* PbRuF6 (lead ruthenium fluoride) (P-1): r2SCAN shifted to the HSE06 gap refractive index at 589 nm (at 27° from a) 1.74, refractive index at 589 nm (at 30° from c) 1.83, refractive index at 589 nm (at 33° from b) 1.91
* Co4InO8 (cobalt indium oxide) (C2/m): r2SCAN+U shifted to the HSE06 gap refractive index at 589 nm (at 20° from c) 2.39, refractive index at 589 nm (along b) 2.65, refractive index at 589 nm (at 12° from a) 3.08
* Mn3Cr3O8 (manganese chromium oxide) (C2/m): r2SCAN+U shifted to the HSE06 gap refractive index at 589 nm (nearly perpendicular to the bc plane) 2.13, refractive index at 589 nm (at 5° from c) 2.26, refractive index at 589 nm (along b) 2.27
* SrSnBr4 (strontium tin bromide) (P2/m): r2SCAN+rVV10 shifted to the HSE06 gap refractive index at 589 nm (along a) 2.05, refractive index at 589 nm (along b) 2.14, refractive index at 589 nm (along c) 2.15
* AgF2 (silver fluoride) (Pbcn): r2SCAN+rVV10 shifted to the HSE06 gap refractive index at 589 nm (along a) 1.95, refractive index at 589 nm (along b) 2.38, refractive index at 589 nm (along c) 3.13
* C5H8N2O5 (P-1): r2SCAN+rVV10 shifted to the HSE06 gap refractive index at 589 nm (at 26° from a) 1.52, refractive index at 589 nm (at 32° from c) 1.66, refractive index at 589 nm (at 37° from b) 1.71
* Cs2NaVS4 (cesium sodium vanadium sulfide) (P2_1/m): r2SCAN+rVV10 shifted to the HSE06 gap refractive index at 589 nm (at 22° from a) 2.33, refractive index at 589 nm (along b) 2.37, refractive index at 589 nm (at 22° from c) 2.38
* Bi2MoO6 (bismuth molybdenum oxide) (Pbca): r2SCAN shifted to the HSE06 gap refractive index at 589 nm (along a) 3.00, refractive index at 589 nm (along b) 3.42, refractive index at 589 nm (along c) 2.96
* Cs3TlMg2Br8 (cesium thallium magnesium bromide) (P-3m1): r2SCAN shifted to the HSE06 gap+SOC refractive index at 589 nm (across c) 1.76, refractive index at 589 nm (along c) 1.81
* LiUF5 (lithium uranium fluoride) (I4_1/a): r2SCAN+U shifted to the HSE06 gap refractive index at 589 nm (across c) 1.60, refractive index at 589 nm (along c) 1.58
* SrMgSi (strontium magnesium silicide) (P6_3/mmc): r2SCAN shifted to the HSE06 gap refractive index at 589 nm (across c) 4.01, refractive index at 589 nm (along c) 2.39
* Ba4AsPI2 (P2/m): r2SCAN+rVV10 shifted to the HSE06 gap refractive index at 589 nm (perpendicular to the ab plane) 2.70, refractive index at 589 nm (along b) 2.73, refractive index at 589 nm (along a) 2.74
* FeZr6Br14 (iron zirconium bromide) (Cmce): r2SCAN+rVV10 shifted to the HSE06 gap refractive index at 589 nm (along a) 2.74, refractive index at 589 nm (along b) 2.68, refractive index at 589 nm (along c) 2.72
* Sr2MnTiO6 (strontium manganese titanium oxide) (P4/mmm): r2SCAN+U shifted to the HSE06 gap refractive index at 589 nm (across c) 2.75, refractive index at 589 nm (along c) 2.50
* CeUBr2Cl4 (Pm): r2SCAN+U shifted to the HSE06 gap refractive index at 589 nm (at 7° from a) 1.91, refractive index at 589 nm (nearly perpendicular to the ab plane) 1.95, refractive index at 589 nm (nearly perpendicular to the ac plane) 1.98
* Tl3CeBi3S8 (thallium cerium bismuth sulfide) (R-3m): r2SCAN+rVV10 shifted to the HSE06 gap refractive index at 589 nm (across c) 3.59, refractive index at 589 nm (along c) 3.51
* C18H28N4O8 (P-1): r2SCAN+rVV10 shifted to the HSE06 gap refractive index at 589 nm (at 37° from b) 1.48, refractive index at 589 nm (at 38° from c) 1.67, refractive index at 589 nm (at 47° from a) 1.70
* Ra2SrTi3O9 (radium strontium titanium oxide) (Cmm2): r2SCAN shifted to the HSE06 gap refractive index at 589 nm (along a) 2.31, refractive index at 589 nm (along b) 2.30, refractive index at 589 nm (along c) 2.22
* Rb3Se2S (P-62m): r2SCAN+rVV10 shifted to the HSE06 gap refractive index at 589 nm (across c) 1.81, refractive index at 589 nm (along c) 2.15
* KInCl2 (potassium indium chloride) (P4/mmm): r2SCAN+rVV10 shifted to the HSE06 gap refractive index at 589 nm (across c) 2.22, refractive index at 589 nm (along c) 2.15
* Na4CeAc3S8 (R-3m): r2SCAN+rVV10 shifted to the HSE06 gap refractive index at 589 nm (across c) 2.10, refractive index at 589 nm (along c) 2.01
* K2PdBr4F2 (C2/m): r2SCAN+rVV10 shifted to the HSE06 gap refractive index at 589 nm (nearly perpendicular to the bc plane) 1.86, refractive index at 589 nm (at 7° from c) 2.67, refractive index at 589 nm (along b) 2.80
* SrCeAgSe2S (Cmcm): r2SCAN+rVV10 shifted to the HSE06 gap refractive index at 589 nm (along a) 2.46, refractive index at 589 nm (along b) 2.42, refractive index at 589 nm (along c) 2.41
* CoFeAlS4 (cobalt iron aluminum sulfide) (P4_122): r2SCAN shifted to the HSE06 gap refractive index at 589 nm (across c) 3.84, refractive index at 589 nm (along c) 3.58